First-principles data

formula & symmetry & case & theory & result \\
\hline
GeSiN2O & Cm & -1.5% biaxial strain in the (001) plane & HSE06@PBE & theoretical minimum direct energy gap 5.133 eV \\
SnTiS$_{2}$Se$_{2}$ & - & 2D sheet, in the SnGeS$_{2}$Se$_{2}$ lattice & LDA & N(E) within ~0.2 eV of E$_{F}$ 0.261 states/eV per atom \\
cubic RbPbI$_{3}$ & Pm-3m & in the CsPbI$_{3}$ lattice & r2SCAN & electron effective mass 0.18 m0 \\
Na$_{2}$V$_{4}$O$_{9}$ & C2/m & - & PBE+U & highest spin magnetic moment among all atomic sites 1.090 μ_B \\